Calculated properties

Calculations on V<sub>5</sub>Cr<sub>4</sub>Fe intermetallic (space group No. 123) with DFT-r2SCAN yield a shortest V–Cr distance of 2.53 Å and a shortest V–Fe distance of 2.54 Å. With DFT-r2SCAN, we obtain for Ti2Cr2C3 (space group C2/m) a shortest Cr–C distance of 1.96 Å and a shortest Ti–C distance of 2.10 Å. Calculations on RuS<sub>3</sub>Cl<sub>8</sub> (space group No. 2) with r2SCAN+rVV10 yield a shortest S–Cl distance of 2.05 Å, a shortest Ru–S distance of 2.22 Å and a shortest Ru–Cl distance of 2.39 Å. With DFT-r2SCAN, we obtain for K2(PF6)Br (space group C2/m) a shortest P–F distance of 1.61 Å, a shortest K–F distance of 2.77 Å and a shortest K–Br distance of 3.37 Å. Calculations on AgAuAl intermetallic (space group No. 63) with DFT-r2SCAN yield a shortest Au–Al distance of 2.60 Å and a d<sub>NN</sub>(Ag–Ag) of 2.80 Å. Calculations on strontium lanthanum nitride (SrLaN<sub>2</sub>) (space group No. 12) with DFT-r2SCAN yield a d<sub>NN</sub>(N–N) of 1.34 Å, a shortest La–N distance of 2.39 Å and a shortest Sr–N distance of 2.62 Å. With DFT-r2SCAN, we obtain for Y<sub>11</sub>Cu<sub>4</sub>Al<sub>9</sub> intermetallic (space group No. 65) a shortest Y–Cu distance of 2.80 Å, a d<sub>NN</sub>(Al–Al) of 2.84 Å, a shortest Cu–Al distance of 2.85 Å and a shortest Y–Al distance of 3.10 Å. Calculations on Cm<sub>3</sub>Si<sub>6</sub>N<sub>11</sub> (space group No. 100) with DFT-r2SCAN yield a shortest Si–N distance of 1.68 Å and a Cm–N nearest-neighbor distance of 2.43 Å. Calculations on Sr<sub>8</sub>RhAu<sub>2</sub> intermetallic (space group No. 12) with DFT-r2SCAN yield a shortest Sr–Rh distance of 2.91 Å and a shortest Sr–Au distance of 3.16 Å. With r2SCAN+U, we obtain for CuCoF7 (space group Imma) a shortest Co–F distance of 1.68 Å and a shortest Cu–F distance of 1.88 Å. With r2SCAN+rVV10, we obtain for CsCuZrBr6 (space group C2) a shortest Cu–Br distance of 2.37 Å, a shortest Zr–Br distance of 2.61 Å and a shortest Cs–Br distance of 3.48 Å. With DFT-r2SCAN, we obtain for CaCo<sub>2</sub>SiP (space group No. 107) a shortest Co–P distance of 2.22 Å, a shortest Co–Si distance of 2.25 Å and a shortest Ca–P distance of 2.99 Å.